a free-standing (001) film of 8 cation layers cut from anatase (I41/amd) TiO2, bare by LDA on r2SCAN+rVV10 geometries (remark: not checked against measurements; these methods wrongly put other TiO2 phases below rutile) → total energy referenced to the bulk rutile structure (space group P42/mnm) 259.3 meV per cation, excess energy of the underlying bulk polymorph over bulk rutile (P42/mnm) -35.8 meV per cation